First-principles data

Q: What does r2SCAN+rVV10 give for ThPd2Cs2Te4 (C2/m)?
A: The cesium 5p occupation number per atom is 6.0, the occupied Cs 5p band centre relative to EF is -9.20 eV, the palladium 4d occupation number per atom is 9.4, the occupied Pd 4d band centre relative to EF is -2.49 eV, the thorium 6d occupation number per atom is 2.5 and the thorium 5f occupation number per atom is 0.6.

Task: estimate the r2SCAN meta-GGA result for Sn2IrRhTa2 (Pm).
Answer: tin 5s occupation number per atom 1.3, normalized first moment of the occupied Sn 5s projected density of states about the VBM -7.73 eV, tin 5p occupation number per atom 3.0 and normalized first moment of the occupied Sn 5p projected density of states about the VBM -2.81 eV

Task: estimate the r2SCAN meta-GGA result for BaSi(PO4)2 (C2/m).
Answer: barium 5p occupation number per atom 6.0, normalized first moment of the occupied Ba 5p projected density of states about the VBM -10.21 eV, silicon 3p occupation number per atom 1.0, normalized first moment of the occupied Si 3p projected density of states about the VBM -7.27 eV, phosphorus 3p occupation number per atom 1.1 and normalized first moment of the occupied P 3p projected density of states about the VBM -5.50 eV

Q: What does r2SCAN+U give for TiScO3 (R-3)?
A: The scandium 3d occupation number per atom is 1.2, the normalized first moment of the occupied Sc 3d projected density of states about the VBM is -5.33 eV, the titanium 3d occupation number per atom is 2.1, the normalized first moment of the occupied Ti 3d projected density of states about the VBM is -3.50 eV, the oxygen 2p occupation number per atom is 5.0 and the normalized first moment of the occupied O 2p projected density of states about the VBM is -4.90 eV.

Q: What does r2SCAN meta-GGA give for Ga2PdBaGe (I4mm)?
A: The barium 5p occupation number per atom is 5.9, the occupied Ba 5p band centre relative to EF is -13.35 eV, the palladium 4d occupation number per atom is 9.3, the occupied Pd 4d band centre relative to EF is -3.27 eV, the gallium 4s occupation number per atom is 1.3 and the occupied Ga 4s band centre relative to EF is -5.94 eV.

Task: estimate the r2SCAN meta-GGA result for IrNiZrMg (F-43m).
Answer: zirconium 4d occupation number per atom 3.2, occupied Zr 4d band centre relative to EF -2.96 eV, nickel 3d occupation number per atom 8.9, occupied Ni 3d band centre relative to EF -1.92 eV, iridium 5d occupation number per atom 8.2 and occupied Ir 5d band centre relative to EF -3.04 eV

Q: What does r2SCAN meta-GGA give for In4Rh2Y3 (P-6)?
A: The indium 5p occupation number per atom is 2.2 and the occupied In 5p band centre relative to EF is -2.44 eV.

Q: What does r2SCAN meta-GGA give for SnZn2Ba5 (I4/mcm)?
A: The barium 5p occupation number per atom is 6.0, the occupied Ba 5p band centre relative to EF is -14.46 eV, the zinc 3d occupation number per atom is 10, the occupied Zn 3d band centre relative to EF is -7.12 eV, the tin 5s occupation number per atom is 1.8 and the occupied Sn 5s band centre relative to EF is -6.54 eV.

Task: estimate the r2SCAN meta-GGA result for PaCs2O4 (I4/mmm).
Answer: cesium 5p occupation number per atom 5.9, occupied Cs 5p band centre relative to EF -7.11 eV, protactinium 6d occupation number per atom 1.7, occupied Pa 6d band centre relative to EF -2.70 eV, protactinium 5f occupation number per atom 1.6 and occupied Pa 5f band centre relative to EF -1.57 eV

Q: What does r2SCAN meta-GGA give for AuAg2PS4 (Fmm2)?
A: The silver 4d occupation number per atom is 9.8, the normalized first moment of the occupied Ag 4d projected density of states about the VBM is -3.30 eV, the gold 5d occupation number per atom is 9.6, the normalized first moment of the occupied Au 5d projected density of states about the VBM is -3.19 eV, the phosphorus 3p occupation number per atom is 2.8 and the sulfur 3p occupation number per atom is 4.7.

Task: estimate the r2SCAN+rVV10 result for La8As3Te4S (R-3m).
Answer: lanthanum 5d occupation number per atom 2.1, lanthanum 4f occupation number per atom 0.2, occupied La 4f band centre relative to EF -2.25 eV, arsenic 4s occupation number per atom 1.4, occupied As 4s band centre relative to EF -10.62 eV and arsenic 4p occupation number per atom 3.7

Q: What does r2SCAN meta-GGA give for Ti2La3O4N3 (Immm)?
A: The lanthanum 5d occupation number per atom is 1.2, the normalized first moment of the occupied La 5d projected density of states about the VBM is -3.08 eV, the lanthanum 4f occupation number per atom is 0.2, the normalized first moment of the occupied La 4f projected density of states about the VBM is -2.01 eV, the titanium 3d occupation number per atom is 2.1 and the normalized first moment of the occupied Ti 3d projected density of states about the VBM is -3.39 eV.

Task: estimate the r2SCAN+rVV10 result for SnBiSr2Se5 (Cmc2_1).
Answer: bismuth 6s occupation number per atom 2.0, occupied Bi 6s band centre relative to EF -11.60 eV, bismuth 6p occupation number per atom 2.3, tin 5s occupation number per atom 1.5, occupied Sn 5s band centre relative to EF -7.95 eV and tin 5p occupation number per atom 2.1

Task: estimate the r2SCAN+rVV10 result for SbSe (C2/m).
Answer: antimony 5s occupation number per atom 1.8, occupied Sb 5s band centre relative to EF -9.27 eV, antimony 5p occupation number per atom 2.8, selenium 4p occupation number per atom 4.4 and occupied Se 4p band centre relative to EF -3.48 eV

Task: estimate the r2SCAN meta-GGA result for Ga3NiLa3 (C2/m).
Answer: lanthanum 5d occupation number per atom 2.1, occupied La 5d band centre relative to EF -1.69 eV, lanthanum 4f occupation number per atom 0.1, occupied La 4f band centre relative to EF -1.10 eV, nickel 3d occupation number per atom 8.8 and occupied Ni 3d band centre relative to EF -1.75 eV

Q: What does r2SCAN+rVV10 give for Rb2Ac2PaS6 (C2/m)?
A: The rubidium 4p occupation number per atom is 6.0, the normalized first moment of the occupied Rb 4p projected density of states about the VBM is -12.00 eV, the actinium 6d occupation number per atom is 1.7, the actinium 5f occupation number per atom is 0.4, the normalized first moment of the occupied Ac 5f projected density of states about the VBM is -3.08 eV and the protactinium 6d occupation number per atom is 2.3.

Q: What does r2SCAN meta-GGA give for Ba4Ag5Au2 (P2/m)?
A: The barium 5p occupation number per atom is 6.0, the occupied Ba 5p band centre relative to EF is -14.23 eV, the silver 4d occupation number per atom is 9.9, the occupied Ag 4d band centre relative to EF is -4.87 eV, the gold 5d occupation number per atom is 9.8 and the occupied Au 5d band centre relative to EF is -4.61 eV.

Task: estimate the r2SCAN meta-GGA result for Y2NiAl4Ge2 (I4/mmm).
Answer: germanium 4s occupation number per atom 1.3, occupied Ge 4s band centre relative to EF -9.13 eV, germanium 4p occupation number per atom 3.0 and occupied Ge 4p band centre relative to EF -3.30 eV

Q: What does r2SCAN meta-GGA give for BaAl2P4O14 (P-1)?
A: The oxygen 2p occupation number per atom is 5.1 and the normalized first moment of the occupied O 2p projected density of states about the VBM is -2.92 eV.

Task: estimate the r2SCAN+rVV10 result for ordered Rb1.5Na0.5CeSe3 (C2/m).
Answer: rubidium 4p occupation number per atom 6.0, normalized first moment of the occupied Rb 4p projected density of states about the VBM -10.06 eV, cerium 5d occupation number per atom 2.1, cerium 4f occupation number per atom 1.0, normalized first moment of the occupied Ce 4f projected density of states about the VBM -0.35 eV and selenium 4p occupation number per atom 4.8

Q: What does r2SCAN meta-GGA give for Sn4Pt3IrBa2 (P-4m2)?
A: The barium 5p occupation number per atom is 6.0, the occupied Ba 5p band centre relative to EF is -13.36 eV, the iridium 5d occupation number per atom is 8.3, the occupied Ir 5d band centre relative to EF is -2.31 eV, the platinum 5d occupation number per atom is 9.1 and the occupied Pt 5d band centre relative to EF is -3.32 eV.

Task: estimate the r2SCAN meta-GGA result for Zn3Mg4Sb2O12 (C2/c).
Answer: zinc 3d occupation number per atom 9.9, normalized first moment of the occupied Zn 3d projected density of states about the VBM -4.19 eV, antimony 5s occupation number per atom 0.7, normalized first moment of the occupied Sb 5s projected density of states about the VBM -8.24 eV, antimony 5p occupation number per atom 1.1 and normalized first moment of the occupied Sb 5p projected density of states about the VBM -4.93 eV

Q: What does r2SCAN meta-GGA give for Pt12Fe3Mo (P4/mmm)?
A: The molybdenum 4d occupation number per atom is 5.1, the occupied Mo 4d band centre relative to EF is -3.59 eV, the iron 3d occupation number per atom is 6.3, the occupied Fe 3d band centre relative to EF is -4.21 eV, the platinum 5d occupation number per atom is 9.0 and the occupied Pt 5d band centre relative to EF is -3.80 eV.

Task: estimate the r2SCAN+rVV10 result for K8Au2O3 (C2/m).
Answer: potassium 3p occupation number per atom 6.0, normalized first moment of the occupied K 3p projected density of states about the VBM -13.40 eV, gold 5d occupation number per atom 9.9, normalized first moment of the occupied Au 5d projected density of states about the VBM -3.11 eV, oxygen 2p occupation number per atom 5.3 and normalized first moment of the occupied O 2p projected density of states about the VBM -0.23 eV

Q: What does r2SCAN meta-GGA give for PtRh2Ru (I-4m2)?
A: The ruthenium 4d occupation number per atom is 7.2, the occupied Ru 4d band centre relative to EF is -2.91 eV, the rhodium 4d occupation number per atom is 8.2, the occupied Rh 4d band centre relative to EF is -3.09 eV, the platinum 5d occupation number per atom is 8.8 and the occupied Pt 5d band centre relative to EF is -4.25 eV.

Q: What does r2SCAN+rVV10 give for C6H10O3N2·H2O (P1)?
A: The carbon 2p occupation number per atom is 2.6, the normalized first moment of the occupied C 2p projected density of states about the VBM is -5.15 eV, the hydrogen 1s occupation number per atom is 0.6, the normalized first moment of the occupied H 1s projected density of states about the VBM is -5.55 eV, the oxygen 2p occupation number per atom is 4.8 and the normalized first moment of the occupied O 2p projected density of states about the VBM is -3.10 eV.

Task: estimate the r2SCAN meta-GGA result for Sn2Ag3La2 (C2/m).
Answer: lanthanum 5d occupation number per atom 2.2, occupied La 5d band centre relative to EF -2.02 eV, lanthanum 4f occupation number per atom 0.1, occupied La 4f band centre relative to EF -1.55 eV, silver 4d occupation number per atom 9.8 and occupied Ag 4d band centre relative to EF -4.95 eV

Task: estimate the r2SCAN meta-GGA result for Ga3PdRhSc3Ge (P-6).
Answer: germanium 4p occupation number per atom 3.2 and occupied Ge 4p band centre relative to EF -2.92 eV

Q: What does r2SCAN+U give for Fe4GeO8 (C2/m)?
A: The iron 3d occupation number per atom is 5.7, the normalized first moment of the occupied Fe 3d projected density of states about the VBM is -5.44 eV, the germanium 4s occupation number per atom is 0.6, the normalized first moment of the occupied Ge 4s projected density of states about the VBM is -7.85 eV, the germanium 4p occupation number per atom is 0.9 and the normalized first moment of the occupied Ge 4p projected density of states about the VBM is -4.73 eV.

Q: What does r2SCAN meta-GGA give for AgPt3Y2Si4 (P-4m2)?
A: The silicon 3p occupation number per atom is 3.0 and the occupied Si 3p band centre relative to EF is -4.08 eV.

Q: What does r2SCAN meta-GGA give for BeHgS2 (I-42d)?
A: The mercury 5d occupation number per atom is 10, the normalized first moment of the occupied Hg 5d projected density of states about the VBM is -6.26 eV, the sulfur 3p occupation number per atom is 4.7 and the normalized first moment of the occupied S 3p projected density of states about the VBM is -2.62 eV.

Task: estimate the r2SCAN+rVV10 result for Rb3BiPu3Se8 (C2/m).
Answer: plutonium 5f occupation number per atom 5.2, occupied Pu 5f band centre relative to EF -1.21 eV, selenium 4p occupation number per atom 4.6 and occupied Se 4p band centre relative to EF -2.42 eV